Calculated properties

Compound & Space group & System & Theory & Remark & Result \\
\hline
am-SiO$_2$ with a surface OH concentration of 4.1 per nm² & - & Mg atom (bonded to 6 C, and to 2 O of the surface) of intact adsorbed MgCp2, θ = 0.69 nm⁻² & r2SCAN on r2SCAN+rVV10 geometries & one small patch, and a learned potential made the glass; the surface is metastable, as it has a lower form; partly dissociated, with a bond stretched by over 18% & ground-state partial charge on Mg from Bader analysis 1.67 e; Bader charge on Mg in the core-hole state, including the charge of the hole 2.14 e; change in adsorbate Bader electron population from the ground state to the core-hole state (overestimates electron transfer) 0.10 \\
InGaZnO$_4$ (amorphous, low density, 5.24 g/cm³) & - & In atom (bonded to 5 O at 2.04 to 2.42 Å), quenched, defect-free, sample ID 1 & LAK on r2SCAN geometries & such values missed their lab check, which had only other elements; a learned potential made the glass & ¹¹⁵In quadrupolar coupling constant C_Q 208 MHz \\
tetragonal copper dialuminide & No. 140 & tin substitutional on copper (Sn$_{Cu}$), chemical potentials bounded by the elemental phases or spontaneous vacancy formation, competing compounds not considered & r2SCAN meta-GGA & not checked against measurements & E$_{sol}$(Sn), Cu-rich, μ_Sn = E$_{bulk}$(Sn) 2.24 eV; E$_{sol}$(Sn), Al-rich, μ_Sn = E$_{bulk}$(Sn) 1.76 eV \\
cubic gallium arsenide & - & oxygen in an interstitial position (O$_{i}$), net charge 0 e & r2SCAN meta-GGA & such values missed their lab check, which had only other elements; one k-point can split like atoms by about 0.3 eV & initial-state Ga 2p BE shift vs. pristine bulk (one atom, 1.8 Å from defect center) -0.75 eV; initial-state Ga 2p BE shift vs. pristine bulk (one atom, 3.0 Å from defect center) -0.17 eV; initial-state Ga 2p BE shift vs. pristine bulk (one atom, 3.1 Å from defect center) -0.17 eV; initial-state Ga 2p BE shift vs. pristine bulk (one atom at 3.6 Å from the defect center, lower-valued of 2 distinct environments there) -0.09 eV; Ga 2p BE shift vs. defect-free bulk in the initial-state approximation (single atom 3.6 Å from the defect centre, higher-valued of 2 environments at this distance) 0.04 eV; initial-state Ga 2p BE shift vs. pristine bulk (one atom, 3.7 Å from defect center) 0.04 eV \\